Simulation summary

crystal & symmetry & case & functional & result \\
\hline
orthorhombic PtRhV$_{2}$ & Cmmm & neutral antisite vanadium on the Rh sublattice, 32-atom simulation cell & GGA-PBEsol & near-Fermi-level density of states (DOS, window half-width ≈ 0.4 eV) 0.968 states/eV per atom \\
triclinic Y$_{6}$As$_{2}$Sb$_{3}$Bi & P-1 & Sn$_\text{Sb}$ defect (site 2 of 2), 1 out of 12 & HSE06 hybrid DFT & near-Fermi-level density of states (DOS, window half-width ≈ 0.4 eV) 0.141 states/eV per atom \\
trigonal Cu$_{3}$Co$_{2}$Zr$_{3}$ & P31m & neutral Cu$_\text{Zr}$ defect, 24-atom simulation cell & HSE06 hybrid DFT & near-Fermi-level density of states (DOS, window half-width ≈ 0.4 eV) 0.551 states/eV per atom \\
trigonal Au$_{2}$Pt$_{3}$ & P-3m1 & - & r2SCAN meta-GGA & near-Fermi-level density of states (DOS, window half-width ≈ 0.4 eV) 0.879 states/eV per atom \\
orthorhombic Ag$_{2}$Ca & Imma & Y$_\text{Ca}$ defect, 1 out of 8 & r2SCAN+SOC & near-Fermi-level density of states (DOS, window half-width ≈ 0.4 eV) 0.435 states/eV per atom \\
monoclinic Al$_{6}$NbTi & C2/m & neutral V$_\text{Al}$ defect (next to 8 Al, 2 Nb and 2 Ti), 24-atom simulation cell & revTPSS & near-Fermi-level density of states (DOS, window half-width ≈ 0.4 eV) 0.488 states/eV per atom \\
Fe5Sn7 & I4mm & Cd substituting for Sn (site 1 of 3), 1 in 21 & GGA-PBEsol & near-Fermi-level density of states (DOS, window half-width ≈ 0.4 eV) 0.738 states/eV per atom; spin polarisation in the vicinity of the Fermi level -38.59 %; total spin moment m$_{s}$ of the cell 21.77 μ_B; largest single-site spin moment (m$_{max}$) 1.981 μ_B \\
orthorhombic Sn$_{3}$Ge$_{5}$C$_{2}$ & Imm2 & P$_\text{Ge}$ defect (next to 2 Ge and 2 Sn), 1 out of 25 & GGA-PBEsol & near-Fermi-level density of states (DOS, window half-width ≈ 0.4 eV) 0.226 states/eV per atom \\
4Hc-tantalum diselenide & - & W$_\text{Ta}$ defect (site 1 of 2), 1 out of 12 & r2SCAN meta-GGA & near-Fermi-level density of states (DOS, window half-width ≈ 0.4 eV) 0.618 states/eV per atom \\
monoclinic Sn$_{3}$Cu$_{8}$Ag & C2 & neutral Ag$_\text{Sn}$ defect (next to 12 Cu), 48-atom simulation cell & GGA-PBEsol & near-Fermi-level density of states (DOS, window half-width ≈ 0.4 eV) 0.273 states/eV per atom \\
orthorhombic PdIr$_{2}$Y$_{3}$ & Cmmm & Co$_\text{Ir}$ defect, Co doping level: 25% & HISS & near-Fermi-level density of states (DOS, window half-width ≈ 0.4 eV) 0.353 states/eV per atom; spin polarisation in the vicinity of the Fermi level 13.71 %; total spin moment m$_{s}$ of the cell 1.736 μ_B; largest single-site spin moment (m$_{max}$) 1.865 μ_B \\
trigonal TiZrHfTe$_{6}$ & P3m1 & neutral V$_\text{Hf}$ defect, 36-atom simulation cell & r2SCAN+D3(BJ) & near-Fermi-level density of states (DOS, window half-width ≈ 0.4 eV) 0.443 states/eV per atom \\
orthorhombic Zr$_{2}$ScMg & Pmm2 & neutral Mg$_\text{Zr}$ defect (next to 4 Mg, 2 Sc and 6 Zr), 32-atom simulation cell & GGA-PBEsol & near-Fermi-level density of states (DOS, window half-width ≈ 0.4 eV) 1.118 states/eV per atom \\
tetragonal AlGaAg$_{6}$ & P4/mmm & - & HISS & near-Fermi-level density of states (DOS, window half-width ≈ 0.4 eV) 0.241 states/eV per atom \\
Zr3NbC4 & Cmmm & neutral H interstitial, 32-atom cell & HISS & near-Fermi-level density of states (DOS, window half-width ≈ 0.4 eV) 0.172 states/eV per atom \\
tetragonal Ta$_{4}$N$_{5}$ & I4/m & Ca$_\text{Ta}$ defect, Ca doping level: 25% & vdW-DF-C09 & near-Fermi-level density of states (DOS, window half-width ≈ 0.4 eV) 0.231 states/eV per atom \\